DFT results

We ran r2SCAN+rVV10 on rhombohedral Zn₃In₂Te₆ (R3, #146) and found that its binding energy of a hydrogen-like donor is 16.1 meV, its orbital radius of a hydrogen-like donor is 39.2 Å and its static permittivity that screens a point charge is 11.4. When SrCu2GeSe4 (Ama2) is calculated with r²SCAN, the binding energy of a hydrogen-like donor is 58.0 meV, the orbital radius of a hydrogen-like donor is 10.2 Å and the static permittivity that screens a point charge is 12.2.